First-principles data

## antipolar orthorhombic (Pbca) HfO2 with Co on 6.25% of the cation sites and compensating vacancies on 3.12% of the O sites, stress-free, one quasi-random Hf30Co2O62 cell
r²SCAN+rVV10 results
average AIM (Bader) charge of Co: 1.36 e
average AIM (Bader) charge of Hf: 2.72 e
average AIM (Bader) charge of O: -1.36 e

## Co-doped tetragonal (P42/nmc) Hf0.5Zr0.5O2 with Co on 6.25% of cation sites and compensating vacancies on 3.12% of O sites, fully relaxed, single Hf15Zr15Co2O62 SQS
r²SCAN+rVV10 results
average AIM (Bader) charge of Co: 1.38 e
average AIM (Bader) charge of Hf: 2.73 e
average AIM (Bader) charge of Zr: 2.69 e
average AIM (Bader) charge of O: -1.36 e

## polar orthorhombic (Pca21) Hf0.5Zr0.5O2 with Co on 3.12% of the cation sites and compensating vacancies on 1.56% of the O sites, stress-free, one quasi-random Zr16Hf15CoO63 cell
r²SCAN+rVV10 results
average AIM (Bader) charge of Co: 1.36 e
average AIM (Bader) charge of Hf: 2.73 e
average AIM (Bader) charge of Zr: 2.69 e
average AIM (Bader) charge of O: -1.35 e

## antipolar orthorhombic (Pbca) ZrO2 with Co on 3.12% of the cation sites and compensating vacancies on 1.56% of the O sites, stress-free, one quasi-random Zr31CoO63 cell
r²SCAN+rVV10 results
average AIM (Bader) charge of Co: 1.36 e
average AIM (Bader) charge of Zr: 2.69 e
average AIM (Bader) charge of O: -1.34 e

## cubic cobalt monoaluminide (CoAl) (Pm-3m)
DFT-r2SCAN results
remark: run without spin, though r2SCAN would give the crystal moments
mean net atomic charge of Co from Bader (QTAIM) analysis: -2.05 e
mean net atomic charge of Al from Bader (QTAIM) analysis: 2.05 e

## vacancy-compensated Co-doped Pca2₁ Hf0.5Zr0.5O2, Co on 9.38% of cation sites and vacancies on 4.69% of O sites, fully relaxed, single Zr15Hf14Co3O61 SQS
r²SCAN+rVV10 results
average AIM (Bader) charge of Co: 1.37 e
average AIM (Bader) charge of Hf: 2.71 e
average AIM (Bader) charge of Zr: 2.69 e
average AIM (Bader) charge of O: -1.35 e

## Co-doped tetragonal (P42/nmc) ZrO2 with Co on 9.38% of cation sites and compensating vacancies on 4.69% of O sites, fully relaxed, single Zr29Co3O61 SQS
r²SCAN+rVV10 results
average AIM (Bader) charge of Co: 1.37 e
average AIM (Bader) charge of Zr: 2.69 e
average AIM (Bader) charge of O: -1.34 e